With r2SCAN+rVV10, we obtain for GaCl₃ on unpassivated, bare Mo(110) (coverage 0.89 per nm², reacted: split into Ga (on Mo) and 3 × Cl (on Mo), 3 Ga-Cl bonds opened) a net Bader charge on the adsorbate's original atoms of -2.03 e and a work function change on adsorption of -0.20 eV.